## a-SiO2 (4.1 OH/nm²), Si atom (in a molecule with no bond to the surface; bonded to O and 3 C) of intact adsorbed SiMe3(OH), coverage 0.69 × 10¹⁴ cm⁻²
r2SCAN+rVV10 results
remark: one small patch, and a learned potential made the glass; the surface is metastable, as it has a lower form
bond length Si-O: 1.68 Å
bond length Si-C: 1.86 Å
height above the adsorbate-free surface's top heavy atom: 0.1 Å

## rutile GeO2 (space group #136), fluorine–silicon complex (F(O)–Si(Ge)), +1 charge state, C_2v configuration
PBEsol at r2SCAN's lattice results
bond length Si-O (the shortest at the defect): 1.714 Å
mean distance from F to 2 Ge neighbours (for the defect's F): 2.027 Å